Computed values

| Formula | Space group | Theory | Remark | Highest Γ-point phonon frequency [cm⁻¹] |
|---|---|---|---|---|
| intermetallic ScAgCd2 | Fm-3m | r²SCAN | without LO-TO splitting | 209 |
| hafnium niobium nitride HfNb2N | P4/nmm | HSE06 | without LO-TO splitting | 545 |
| intermetallic Pd2NiIn | P4/mmm | HSE06 | without LO-TO splitting | 205 |
| molybdenum platinum nickel silicide Mo3Pt2NiSi3 | P3m1 | HSE06 | without LO-TO splitting | 376 |
| calcium scandium oxide Ca6Sc2O | Fm-3m | GGA-PBEsol | without LO-TO splitting | 239 |
| intermetallic Mg2LaAu2Ga2 | R-3m | PET-MAD-S 1.6 (machine-learned potential) | without LO-TO splitting | 254 |
| Ba2ZnSeO6 | Fm-3m | GGA-PBEsol | without LO-TO splitting | 615 |
| C1 F4 | C2/c | HSE06+D3 | without LO-TO splitting | 1333 |
| ordered ScRh2Ga0.5Al0.5 | P4/mmm | GGA-PBEsol | without LO-TO splitting | 365 |
| ordered Sn0.75Si0.25O2 | I-42m | GGA-PBEsol | without LO-TO splitting | 818 |
| Cl12 Os1 S2 | C2/m | rVV10 | without LO-TO splitting | 407 |
| C7 Si4 Ti3 | R3m | SevenNet-0 (machine-learned potential) | without LO-TO splitting | 828 |